First-principles data

reaction Ru(Me-amd)2(CO)2* → Ru(Me-amd)2(CO)* + CO* on Ru(0001) precovered with 5.7 CO per nm², 1.59 nm² cell, Me-amd: N,N'-dimethylacetamidinate by rev-vdW-DF2 → Ru-C separation at the saddle point for the dissociating bond 2.78 Å, magnitude of the imaginary frequency at the transition state in the rigid-slab approximation 92 cm-1, Bader charge on the adsorbate in the transition state (net) -0.60 e, ZPE difference between transition state and initial state -0.04 eV